Relaxed structures from a DFT study of these cases:
- H2 adsorbed on a full inhibitor layer of butanethiol (bound by BuSH + OH* → C4H9S* + H2O; 4.1 per nm²) on amorphous MoO3 with 4.1 OH per nm² (a model of molybdenum's native oxide)
- the reaction C4H9S* + H2 → BuSH + H* at a full inhibitor layer of butanethiol (bound by BuSH + OH* → C4H9S* + H2O; 4.1 per nm²) on amorphous MoO3 with 4.1 OH per nm² (a model of molybdenum's native oxide)

They can include metastable forms and reference structures, such as a clean host or a free molecule. Learned potentials proposed many of the starting structures, and made any amorphous part.

A slab (C24H56Mo24O69S6), relaxed in r2SCAN+rVV10 with the first 43 atoms held:
179
Lattice="13 0 0 -6.5 11.2583 0 0 0 32.5" pbc="T T F"
O -2.151 4.494 6
O -0.95 9.185 7.229
O 8.567 1.091 7.396
Mo -2.117 4.834 7.626
O -1.539 6.527 7.747
O 6.435 5.624 7.984
O 9.152 5.327 8.115
O -0.499 4.087 8.322
O 10.257 3.019 8.43
O 5.813 8.746 8.506
O 2.169 2.164 8.592
O 3.189 4.625 8.637
Mo -1.074 8.255 8.609
O 0.763 7.199 8.722
Mo 8.963 1.84 8.828
O 2.924 8.847 8.979
O 7.749 3.328 9.081
Mo 7.602 5.463 9.164
O -2.623 8.65 9.317
O 4.824 2.537 9.488
Mo 2.947 3.269 9.6
O 0.022 9.267 9.84
O 9.829 0.616 9.915
O -0.38 1.605 9.937
O 7.693 7.056 9.885
Mo 1.635 8.255 9.87
Mo -0.291 3.282 9.985
O -5.095 9.765 10.029
O 7.378 1.193 10.089
Mo 6.277 8.704 10.109
O -2.503 11.09 10.23
Mo 6.331 2.698 10.397
O 1.331 3.843 10.587
O 6.424 4.612 10.554
O -1.199 6.78 10.633
O 5.244 7.024 10.683
O 5.21 9.742 10.908
Mo -3.538 9.984 10.949
O 9.081 5.018 10.977
O -1.529 3.874 11.064
O 2.178 7.141 11.236
O 3.85 4.557 11.278
O 2.118 9.838 11.312
O 3.047 2.067 11.519
Mo 9.005 0.253 11.625
O 9.064 2.464 11.742
Mo 4.888 5.775 11.89
O -2.717 8.588 11.941
O 5.972 2.457 12.058
Mo 9.661 4.061 12.304
Mo -1.512 7.237 12.254
O 7.33 8.289 12.37
O -4.076 10.874 12.375
O 10.302 0.21 12.68
O 7.497 0.504 12.817
O 0.139 7.751 12.754
O 0.774 1.865 12.911
O 6.145 5.136 13.035
O -2.131 5.753 12.959
O 3.92 6.671 13.098
Mo 2.703 1.622 13.163
Mo 1.961 7.147 13.221
O 11.104 3.105 13.518
O 8.605 4.44 13.641
O 4.557 0.824 13.658
Mo 6.286 1.219 13.974
O 3.096 3.018 14.015
O 1.495 5.751 14.049
Mo 7.148 8.439 14.084
Mo -0.524 2.194 14.18
O 2.212 8.412 14.314
O -1.914 8.123 14.374
O 5.648 9.365 14.371
O 6.603 2.907 14.614
O 6.966 6.801 14.789
O 1.953 0.619 14.935
Mo 6.655 4.816 14.881
O -4.43 9.111 14.906
O 11.899 0.727 15.01
O 0.226 3.151 15.343
O 6.649 0.333 15.358
O 3.067 10.813 15.437
O 5.167 4.9 15.625
Mo 4.602 10.318 15.872
Mo -2.44 8.261 16.011
O 7.772 4.822 16.308
O -3.327 6.62 16.263
H 3.159 5.736 16.364
S -2.251 10.725 16.45
Mo -4.77 11.046 16.513
S 4.209 8.125 16.562
H 1.832 8.238 16.58
O 6.607 10.299 16.594
H 1.519 5.327 16.73
S 9.61 2.671 16.783
S -1.146 4.976 17.037
O -1.062 8.013 16.953
Mo 9.551 4.963 17.187
C 2.485 5.529 17.198
H 8.01 1.055 17.318
H 2.969 3.414 17.302
C 2.573 8.083 17.368
H 7.315 2.666 17.47
H 7.679 7.005 17.474
O 1.669 1.005 17.681
C 8.175 2.048 17.743
H -0.989 2.726 17.715
H 6.615 8.372 17.693
H 0.561 3.564 17.798
C 3.008 4.304 17.935
S -4.114 9.014 17.924
H -0.432 10.941 17.906
H 2.534 8.947 18.042
S 4.127 11.099 18.029
C -0.491 3.637 18.072
C 2.386 6.762 18.097
C 7.488 7.874 18.105
C -1.489 10.771 18.13
H 4.049 4.459 18.237
H 1.404 6.799 18.586
H -1.587 9.78 18.569
H 4.68 1.575 18.679
H 2.432 4.095 18.844
O 9.217 5.04 18.83
H 3.128 6.692 18.901
H 5.13 9.173 18.926
C 4.438 0.572 19.05
H 6.361 5.58 18.997
H 3.35 0.509 19.058
H 5.219 6.888 19.134
H 6.204 10.567 19.091
C 5.173 10.231 19.218
C 8.386 2.002 19.264
H 9.399 2.335 19.51
C 7.251 7.454 19.546
H 8.331 0.958 19.591
C -0.673 3.792 19.568
C 6.104 6.451 19.609
H 6.369 2.518 19.803
H -1.737 3.88 19.813
H 7.47 3.877 19.772
H -0.501 1.676 19.864
H -0.195 4.716 19.911
H 8.157 7.009 19.966
H 1.001 2.533 20.08
C 7.384 2.829 20.061
H 7.016 8.332 20.158
H 2.586 10.068 20.223
C -0.072 2.588 20.292
C 4.936 0.387 20.481
H 6.03 0.424 20.513
C 4.667 10.419 20.642
H -4.753 10.554 20.563
H 3.471 8.635 20.708
H -1.845 10.642 20.82
H 11.064 0.228 20.868
C 3.35 9.705 20.92
H 4.979 5.27 21.044
C 5.774 6.019 21.029
H 4.6 2.441 21.104
H -5.075 10.928 21.121
H 5.437 10.035 21.321
H 3.253 1.358 21.434
C 4.343 1.428 21.422
H 6.65 5.59 21.52
C 7.618 2.688 21.557
H 5.443 6.871 21.631
C -0.315 2.626 21.793
H 8.612 3.054 21.827
H 7.555 1.641 21.87
H -1.385 2.644 22.017
H 6.885 3.25 22.137
H 0.129 3.518 22.242
H 0.115 1.755 22.291
H 4.702 1.297 22.444
C 2.874 9.904 22.351
H 1.927 9.395 22.534
H 2.733 10.965 22.569
H 3.605 9.516 23.066

A slab (C24H56Mo24O69S6), relaxed in r2SCAN+rVV10 with the first 43 atoms held:
179
Lattice="13 0 0 -6.5 11.2583 0 0 0 32.5" pbc="T T F"
O -2.151 4.494 6
O -0.95 9.185 7.229
O 8.567 1.091 7.396
Mo -2.117 4.834 7.626
O -1.539 6.527 7.747
O 6.435 5.624 7.984
O 9.152 5.327 8.115
O -0.499 4.087 8.322
O 10.257 3.019 8.43
O 5.813 8.746 8.506
O 2.169 2.164 8.592
O 3.189 4.625 8.637
Mo -1.074 8.255 8.609
O 0.763 7.199 8.722
Mo 8.963 1.84 8.828
O 2.924 8.847 8.979
O 7.749 3.328 9.081
Mo 7.602 5.463 9.164
O -2.623 8.65 9.317
O 4.824 2.537 9.488
Mo 2.947 3.269 9.6
O 0.022 9.267 9.84
O 9.829 0.616 9.915
O -0.38 1.605 9.937
O 7.693 7.056 9.885
Mo 1.635 8.255 9.87
Mo -0.291 3.282 9.985
O -5.095 9.765 10.029
O 7.378 1.193 10.089
Mo 6.277 8.704 10.109
O -2.503 11.09 10.23
Mo 6.331 2.698 10.397
O 1.331 3.843 10.587
O 6.424 4.612 10.554
O -1.199 6.78 10.633
O 5.244 7.024 10.683
O 5.21 9.742 10.908
Mo -3.538 9.984 10.949
O 9.081 5.018 10.977
O -1.529 3.874 11.064
O 2.178 7.141 11.236
O 3.85 4.557 11.278
O 2.118 9.838 11.312
O 3.044 2.069 11.521
Mo 9.008 0.251 11.625
O 9.077 2.463 11.747
Mo 4.889 5.774 11.889
O -2.718 8.587 11.937
O 5.973 2.457 12.058
Mo 9.666 4.064 12.305
Mo -1.511 7.239 12.254
O 7.329 8.291 12.365
O -4.079 10.881 12.371
O 10.301 0.201 12.683
O 7.499 0.505 12.812
O 0.144 7.747 12.752
O 0.79 1.913 12.958
O 6.148 5.139 13.032
O -2.13 5.754 12.958
O 3.916 6.662 13.1
Mo 2.714 1.63 13.171
Mo 1.951 7.107 13.221
O 11.116 3.119 13.543
O 4.564 0.804 13.65
O 8.607 4.437 13.639
Mo 6.287 1.216 13.969
O 3.148 3.017 14.016
O 1.472 5.677 13.983
Mo 7.16 8.433 14.082
Mo -0.529 2.194 14.219
O -1.908 8.124 14.351
O 2.191 8.325 14.37
O 5.652 9.338 14.386
O 6.588 2.908 14.613
O 6.992 6.794 14.782
O 1.983 0.621 14.938
Mo 6.653 4.813 14.88
O -4.417 9.113 14.898
O 11.892 0.681 14.954
O 6.659 0.333 15.353
O 0.171 3.089 15.464
O 3.068 10.775 15.48
O 5.164 4.92 15.62
Mo 4.619 10.305 15.888
Mo -2.436 8.242 15.989
O -3.326 6.6 16.213
O 7.769 4.813 16.306
H 3.112 5.767 16.317
S -2.221 10.698 16.448
Mo -4.734 11.035 16.509
S 4.237 8.117 16.593
H 1.866 8.29 16.639
O 6.636 10.309 16.585
S 9.631 2.664 16.713
H 1.478 5.356 16.714
O -1.06 7.97 16.93
S -1.13 5.005 17.075
H 2.932 3.422 17.183
Mo 9.568 4.948 17.154
C 2.458 5.54 17.162
H 8.063 1.022 17.256
H 7.326 2.617 17.366
C 2.609 8.089 17.415
H 7.698 6.98 17.458
O 1.727 0.985 17.687
C 8.196 2.026 17.663
H 6.638 8.351 17.665
C 2.988 4.288 17.847
S -4.091 8.987 17.91
H -0.405 10.975 17.894
H 0.465 3.56 18.015
S 4.197 11.14 18.034
H 4.035 4.428 18.135
C 2.392 6.748 18.1
C 7.507 7.851 18.085
H 2.6 8.929 18.12
C -1.446 10.727 18.122
H -1.166 2.894 18.151
C -0.559 3.793 18.309
H -1.474 9.713 18.517
H 1.411 6.796 18.59
H 4.567 1.478 18.748
H 2.429 4.049 18.757
O 9.238 5.011 18.799
H 3.131 6.633 18.9
H 5.366 9.307 18.934
H 6.291 5.605 18.96
C 4.439 0.448 19.1
H 5.204 6.954 19.136
H 6.322 10.788 19.083
H 3.362 0.284 19.167
C 8.388 2.017 19.187
C 5.325 10.364 19.217
H 9.383 2.394 19.439
H 8.37 0.978 19.535
C 7.258 7.437 19.525
H 7.385 3.862 19.635
C 6.077 6.475 19.591
H 6.348 2.455 19.72
C -0.664 4.29 19.747
H 0.908 1.913 19.768
H -1.608 4.823 19.881
H 0.139 5.008 19.942
H 8.151 6.963 19.943
C 7.35 2.821 19.959
H 7.053 8.32 20.139
H 2.748 10.084 20.259
C 5.039 0.271 20.492
H 6.128 0.381 20.452
H 11.563 2.462 20.549
C 4.819 10.516 20.645
C 0.709 2.367 20.742
H 3.707 8.678 20.678
C -0.602 3.142 20.755
H -4.392 10.056 20.846
H -1.652 10.504 20.827
H 11.167 0.316 20.881
C 3.542 9.734 20.928
H 1.551 3.024 20.976
H 4.933 5.313 21.025
C 5.753 6.034 21.009
H 4.617 2.288 21.175
H 5.615 10.165 21.313
C 4.445 1.255 21.49
H 0.698 1.567 21.486
C 7.604 2.739 21.457
H 6.621 5.568 21.48
H -4.52 10.277 21.545
H 3.365 1.116 21.569
H 5.461 6.888 21.627
H 8.579 3.17 21.703
H 7.607 1.7 21.799
H -0.779 3.549 21.756
H 6.846 3.273 22.03
C 3.089 9.864 22.374
H 4.877 1.132 22.484
H 2.171 9.304 22.558
H 2.899 10.909 22.63
H 3.852 9.49 23.061

A slab (C24H54Mo24O69S6), relaxed in r2SCAN+rVV10 with the first 43 atoms held:
177
Lattice="13 0 0 -6.5 11.2583 0 0 0 32.5" pbc="T T F"
O -2.151 4.494 6
O -0.95 9.185 7.229
O 8.567 1.091 7.396
Mo -2.117 4.834 7.626
O -1.539 6.527 7.747
O 6.435 5.624 7.984
O 9.152 5.327 8.115
O -0.499 4.087 8.322
O 10.257 3.019 8.43
O 5.813 8.746 8.506
O 2.169 2.164 8.592
O 3.189 4.625 8.637
Mo -1.074 8.255 8.609
O 0.763 7.199 8.722
Mo 8.963 1.84 8.828
O 2.924 8.847 8.979
O 7.749 3.328 9.081
Mo 7.602 5.463 9.164
O -2.623 8.65 9.317
O 4.824 2.537 9.488
Mo 2.947 3.269 9.6
O 0.022 9.267 9.84
O 9.829 0.616 9.915
O -0.38 1.605 9.937
O 7.693 7.056 9.885
Mo 1.635 8.255 9.87
Mo -0.291 3.282 9.985
O -5.095 9.765 10.029
O 7.378 1.193 10.089
Mo 6.277 8.704 10.109
O -2.503 11.09 10.23
Mo 6.331 2.698 10.397
O 1.331 3.843 10.587
O 6.424 4.612 10.554
O -1.199 6.78 10.633
O 5.244 7.024 10.683
O 5.21 9.742 10.908
Mo -3.538 9.984 10.949
O 9.081 5.018 10.977
O -1.529 3.874 11.064
O 2.178 7.141 11.236
O 3.85 4.557 11.278
O 2.118 9.838 11.312
O 3.047 2.065 11.516
Mo 9.008 0.252 11.625
O 9.068 2.463 11.744
Mo 4.887 5.776 11.889
O -2.719 8.585 11.937
O 5.972 2.459 12.059
Mo 9.661 4.062 12.305
Mo -1.514 7.237 12.254
O 7.324 8.297 12.373
O -4.075 10.875 12.375
O 10.302 0.206 12.683
O 7.498 0.505 12.814
O 0.139 7.75 12.758
O 0.781 1.876 12.922
O 6.15 5.144 13.032
O -2.13 5.75 12.956
O 3.918 6.668 13.098
Mo 2.709 1.625 13.163
Mo 1.954 7.127 13.223
O 11.108 3.11 13.521
O 8.605 4.44 13.642
O 4.561 0.819 13.654
Mo 6.287 1.223 13.969
O 3.115 3.022 14.008
O 1.485 5.708 14.009
Mo 7.151 8.444 14.089
Mo -0.52 2.205 14.189
O -1.932 8.108 14.362
O 2.204 8.36 14.353
O 5.657 9.374 14.393
O 6.594 2.913 14.612
O 6.97 6.805 14.791
O 1.971 0.629 14.94
Mo 6.647 4.821 14.88
O -4.427 9.117 14.908
O 11.902 0.733 15.01
O 6.657 0.34 15.355
O 0.222 3.158 15.361
O 3.075 10.802 15.46
O 5.153 4.913 15.611
Mo 4.619 10.333 15.894
Mo -2.446 8.249 16.003
O 7.753 4.824 16.316
H 3.122 5.791 16.332
O -3.345 6.618 16.271
S -2.228 10.71 16.442
Mo -4.742 11.059 16.522
S 4.24 8.145 16.604
H 1.865 8.298 16.63
O 6.627 10.331 16.613
H 1.487 5.385 16.729
S 9.601 2.676 16.779
O -1.061 7.987 16.932
S -1.168 4.983 17.048
H 2.942 3.449 17.214
Mo 9.529 4.962 17.198
C 2.467 5.567 17.177
H 8.026 1.035 17.3
H 7.289 2.63 17.397
C 2.606 8.113 17.412
H 7.675 7.017 17.534
O 1.725 1.018 17.691
C 8.153 2.039 17.709
H 6.632 8.403 17.736
H -0.999 2.741 17.756
H 0.547 3.587 17.82
C 2.997 4.32 17.87
S -4.088 9.024 17.921
H -0.415 11.044 17.882
S 4.149 11.147 18.042
C -0.505 3.66 18.097
C 2.402 6.778 18.11
C 7.506 7.903 18.146
H 2.585 8.961 18.107
C -1.443 10.748 18.113
H 4.044 4.463 18.157
H -1.425 9.727 18.49
H 1.427 6.819 18.613
H 4.505 1.467 18.788
H 2.437 4.091 18.783
O 9.187 5.03 18.841
H 3.153 6.673 18.901
H 5.217 9.269 18.971
C 4.407 0.424 19.112
H 6.286 5.696 19.104
H 6.245 10.699 19.11
H 3.337 0.223 19.168
C 8.319 2.03 19.236
C 5.226 10.331 19.243
H 5.216 7.057 19.3
H 9.311 2.407 19.505
H 8.293 0.992 19.584
C -0.682 3.839 19.591
C 7.292 7.525 19.602
H 6.268 2.466 19.732
H 7.302 3.876 19.653
C 6.104 6.579 19.728
H -1.746 3.909 19.839
H -0.453 1.735 19.922
H -0.223 4.78 19.914
C 7.265 2.837 19.985
H 8.19 7.048 20.003
H 1.023 2.637 20.135
H 7.119 8.428 20.2
H 2.643 10.122 20.244
C -0.053 2.665 20.338
C 5.001 0.228 20.504
H 6.084 0.387 20.483
C 4.711 10.529 20.663
H 3.557 8.719 20.758
H -1.649 10.443 20.803
H 11.08 0.338 20.871
C 3.411 9.789 20.95
H 4.48 2.201 21.243
H 5.002 5.453 21.224
C 5.83 6.163 21.164
H 5.489 10.177 21.351
C 4.351 1.153 21.524
C 7.49 2.769 21.489
H 3.277 0.961 21.587
H 6.71 5.69 21.606
H 7.492 1.733 21.84
C -0.309 2.721 21.836
H 8.456 3.209 21.751
H 5.575 7.029 21.781
H 6.717 3.304 22.041
H -1.381 2.713 22.051
H 0.106 3.632 22.273
H 0.141 1.87 22.352
C 2.924 10.004 22.375
H 4.777 1.019 22.52
H 1.987 9.477 22.563
H 2.756 11.066 22.571
H 3.659 9.648 23.101

A slab (C24H54Mo24O69S6), relaxed in r2SCAN+rVV10 with the first 43 atoms held:
177
Lattice="13 0 0 -6.5 11.2583 0 0 0 32.5" pbc="T T F"
O -2.151 4.494 6
O -0.95 9.185 7.229
O 8.567 1.091 7.396
Mo -2.117 4.834 7.626
O -1.539 6.527 7.747
O 6.435 5.624 7.984
O 9.152 5.327 8.115
O -0.499 4.087 8.322
O 10.257 3.019 8.43
O 5.813 8.746 8.506
O 2.169 2.164 8.592
O 3.189 4.625 8.637
Mo -1.074 8.255 8.609
O 0.763 7.199 8.722
Mo 8.963 1.84 8.828
O 2.924 8.847 8.979
O 7.749 3.328 9.081
Mo 7.602 5.463 9.164
O -2.623 8.65 9.317
O 4.824 2.537 9.488
Mo 2.947 3.269 9.6
O 0.022 9.267 9.84
O 9.829 0.616 9.915
O -0.38 1.605 9.937
O 7.693 7.056 9.885
Mo 1.635 8.255 9.87
Mo -0.291 3.282 9.985
O -5.095 9.765 10.029
O 7.378 1.193 10.089
Mo 6.277 8.704 10.109
O -2.503 11.09 10.23
Mo 6.331 2.698 10.397
O 1.331 3.843 10.587
O 6.424 4.612 10.554
O -1.199 6.78 10.633
O 5.244 7.024 10.683
O 5.21 9.742 10.908
Mo -3.538 9.984 10.949
O 9.081 5.018 10.977
O -1.529 3.874 11.064
O 2.178 7.141 11.236
O 3.85 4.557 11.278
O 2.118 9.838 11.312
O 3.047 2.066 11.519
Mo 9.008 0.253 11.625
O 9.067 2.463 11.743
Mo 4.887 5.776 11.889
O -2.718 8.586 11.938
O 5.972 2.458 12.058
Mo 9.661 4.062 12.305
Mo -1.514 7.235 12.254
O 7.325 8.293 12.374
O -4.075 10.874 12.376
O 10.303 0.207 12.683
O 7.498 0.504 12.814
O 0.138 7.749 12.758
O 0.779 1.868 12.921
O 6.149 5.141 13.033
O -2.129 5.747 12.955
O 3.919 6.669 13.098
Mo 2.707 1.622 13.164
Mo 1.955 7.131 13.222
O 11.107 3.105 13.521
O 8.604 4.438 13.641
O 4.561 0.816 13.655
Mo 6.287 1.22 13.97
O 3.109 3.018 14.012
O 1.488 5.717 14.018
Mo 7.151 8.44 14.089
Mo -0.521 2.199 14.188
O 2.206 8.371 14.344
O -1.931 8.098 14.364
O 5.657 9.37 14.39
O 6.594 2.91 14.612
O 6.97 6.801 14.792
O 1.972 0.621 14.941
Mo 6.646 4.817 14.881
O -4.426 9.111 14.908
O 11.902 0.73 15.016
O 6.657 0.337 15.355
O 0.225 3.155 15.355
O 3.077 10.801 15.459
O 5.154 4.909 15.614
Mo 4.618 10.325 15.893
Mo -2.444 8.237 16.006
O 7.755 4.816 16.315
H 3.127 5.77 16.341
O -3.341 6.605 16.272
S -2.227 10.698 16.444
Mo -4.742 11.048 16.52
S 4.233 8.134 16.593
H 1.858 8.279 16.616
O 6.627 10.321 16.611
H 1.49 5.367 16.733
S 9.594 2.661 16.789
O -1.058 7.974 16.934
S -1.167 4.965 17.051
H 2.946 3.435 17.242
Mo 9.529 4.949 17.2
C 2.468 5.553 17.184
H 8.004 1.035 17.317
H 7.289 2.64 17.438
C 2.598 8.102 17.4
H 7.675 7.007 17.512
O 1.725 1.005 17.692
C 8.15 2.034 17.733
H -1.003 2.719 17.745
H 6.629 8.389 17.727
H 0.545 3.561 17.814
C 2.994 4.312 17.891
S -4.091 9.01 17.921
H -0.412 11.01 17.887
S 4.148 11.124 18.046
C -0.506 3.634 18.091
C 2.396 6.771 18.108
C 7.503 7.886 18.134
H 2.573 8.955 18.089
C -1.444 10.731 18.116
H 4.039 4.459 18.185
H -1.443 9.712 18.498
H 1.42 6.813 18.607
H 4.531 1.46 18.783
H 2.428 4.089 18.802
O 9.187 5.02 18.843
H 3.146 6.674 18.901
H 5.181 9.22 18.96
C 4.416 0.42 19.109
H 6.325 5.645 19.066
H 6.235 10.63 19.112
H 3.342 0.235 19.161
C 5.209 10.28 19.242
C 8.337 2.01 19.258
H 5.224 6.982 19.251
H 9.333 2.382 19.518
H 8.313 0.969 19.596
C -0.682 3.804 19.587
C 7.286 7.491 19.585
H 7.342 3.857 19.715
C 6.115 6.521 19.69
H 6.293 2.457 19.771
H -1.746 3.879 19.835
H -0.467 1.696 19.904
H -0.217 4.74 19.916
C 7.295 2.813 20.028
H 8.189 7.026 19.989
H 1.016 2.587 20.119
H 7.091 8.384 20.189
H 2.626 10.094 20.233
C -0.059 2.621 20.325
C 4.999 0.22 20.506
H 6.084 0.367 20.491
C 4.697 10.476 20.663
H 3.52 8.68 20.754
H -1.665 10.437 20.806
H 11.082 0.285 20.879
C 3.386 9.752 20.944
C 5.828 6.092 21.12
H 4.495 2.2 21.238
H 5.018 5.361 21.163
H 5.47 10.107 21.349
C 4.352 1.153 21.52
C 7.523 2.714 21.529
H 3.276 0.973 21.575
H 6.713 5.642 21.576
H 5.539 6.949 21.736
C -0.311 2.669 21.824
H 8.5 3.127 21.796
H 7.503 1.672 21.862
H -1.383 2.664 22.042
H 6.764 3.256 22.093
H 0.136 1.813 22.334
H 0.109 3.577 22.265
C 2.893 9.976 22.366
H 4.769 1.016 22.519
H 1.947 9.464 22.547
H 2.741 11.041 22.559
H 3.618 9.61 23.097

A slab (C20H46Mo24O69S5), relaxed in r2SCAN+rVV10 with the first 43 atoms held:
164
Lattice="13 0 0 -6.5 11.2583 0 0 0 32.5" pbc="T T F"
O -2.151 4.494 6
O -0.95 9.185 7.229
O 8.567 1.091 7.396
Mo -2.117 4.834 7.626
O -1.539 6.527 7.747
O 6.435 5.624 7.984
O 9.152 5.327 8.115
O -0.499 4.087 8.322
O 10.257 3.019 8.43
O 5.813 8.746 8.506
O 2.169 2.164 8.592
O 3.189 4.625 8.637
Mo -1.074 8.255 8.609
O 0.763 7.199 8.722
Mo 8.963 1.84 8.828
O 2.924 8.847 8.979
O 7.749 3.328 9.081
Mo 7.602 5.463 9.164
O -2.623 8.65 9.317
O 4.824 2.537 9.488
Mo 2.947 3.269 9.6
O 0.022 9.267 9.84
O 9.829 0.616 9.915
O -0.38 1.605 9.937
O 7.693 7.056 9.885
Mo 1.635 8.255 9.87
Mo -0.291 3.282 9.985
O -5.095 9.765 10.029
O 7.378 1.193 10.089
Mo 6.277 8.704 10.109
O -2.503 11.09 10.23
Mo 6.331 2.698 10.397
O 1.331 3.843 10.587
O 6.424 4.612 10.554
O -1.199 6.78 10.633
O 5.244 7.024 10.683
O 5.21 9.742 10.908
Mo -3.538 9.984 10.949
O 9.081 5.018 10.977
O -1.529 3.874 11.064
O 2.178 7.141 11.236
O 3.85 4.557 11.278
O 2.118 9.838 11.312
O 3.032 2.075 11.5
Mo 9.009 0.251 11.623
O 9.07 2.462 11.73
Mo 4.87 5.79 11.893
O -2.704 8.595 11.986
O 5.961 2.469 12.058
Mo 9.667 4.059 12.298
Mo -1.513 7.222 12.257
O -4.094 10.902 12.345
O 7.279 8.33 12.429
O 10.282 0.202 12.707
O 0.138 7.774 12.719
O 7.483 0.51 12.78
O -2.109 5.708 12.935
O 0.79 1.963 13.005
O 6.178 5.202 13.008
O 3.876 6.636 13.113
Mo 2.704 1.662 13.156
Mo 1.907 7.055 13.221
O 11.074 3.017 13.55
O 4.559 0.811 13.63
O 8.605 4.432 13.632
Mo 6.279 1.241 13.932
O 1.389 5.585 13.87
O 3.176 3.045 13.99
Mo 7.157 8.494 14.144
O 5.452 9.23 14.148
Mo -0.557 2.153 14.267
O -1.774 7.878 14.487
O 2.102 8.19 14.462
O 6.57 2.932 14.581
O -4.171 9.058 14.647
Mo 6.667 4.832 14.842
O 7.034 6.84 14.793
O 2.006 0.621 14.885
O 11.998 0.577 14.988
O 6.679 0.365 15.318
O 0.058 3.092 15.524
O 5.166 4.958 15.552
O 3.113 10.702 15.625
Mo 4.671 10.113 15.751
Mo -2.501 8.236 16.007
O 6.877 9.654 16.024
H 2.956 5.613 16.102
Mo -4.618 10.688 16.22
O 7.747 4.792 16.294
S -2.166 10.683 16.282
S 4.298 7.907 16.388
O -3.516 6.719 16.48
H 7.799 1.336 16.844
H 2.5 3.232 16.766
H 1.362 5.421 16.765
H 1.989 8.146 16.905
C 2.424 5.385 17.029
H -3.986 9.1 17.036
S 9.674 2.741 17.066
O -1.275 8.058 17.161
Mo 9.361 5.043 17.374
S -1.314 5.127 17.36
C 2.833 3.991 17.477
C 2.862 7.857 17.498
H 3.921 3.926 17.561
O 1.684 0.27 17.672
C 8.112 1.989 17.662
H 7.366 2.778 17.778
H -1.06 2.884 18.009
S 4.859 10.724 18.014
H 5.4 1.59 18.075
C 2.739 6.453 18.075
C -1.77 10.804 18.063
H 0.425 3.811 18.205
H -0.76 10.397 18.152
H 3.664 1.4 18.257
H 3.024 8.621 18.267
C -0.644 3.817 18.413
H 2.421 3.74 18.461
H 5.614 8.534 18.492
C 4.626 0.979 18.553
H 3.676 6.201 18.588
H 6.943 9.689 18.599
H -2.45 10.146 18.609
H 9.107 0.474 18.813
H 1.957 6.469 18.845
C 8.292 1.191 18.943
C 5.907 9.521 18.881
O 8.835 5.138 18.963
H 7.383 0.593 19.079
C -0.935 3.932 19.897
H 9.41 2.672 20.018
C 4.75 1.06 20.073
H 5.378 3.139 20.103
H -1.998 4.133 20.058
H 11.885 1.816 20.18
C 8.535 2.037 20.184
H 7.692 2.721 20.329
H -0.39 4.784 20.318
H 5.701 0.624 20.397
H 0.51 2.417 20.419
H 3.653 2.907 20.356
C 5.73 9.618 20.39
H 3.586 9.791 20.416
H 3.963 0.446 20.524
C 4.638 2.492 20.58
C -0.544 2.643 20.617
H 4.175 8.146 20.559
H 5.937 10.642 20.721
H 6.501 8.986 20.846
C 4.36 9.176 20.888
H 9.662 0.599 21.344
C 8.746 1.189 21.429
H 7.918 0.49 21.58
H 4.791 2.546 21.659
C -0.794 2.715 22.116
H 8.829 1.803 22.326
H 11.155 2.926 22.324
C 4.239 9.266 22.402
H -0.537 1.776 22.611
H -0.2 3.508 22.577
H 3.245 8.971 22.744
H 4.419 10.287 22.749
H 4.968 8.618 22.894
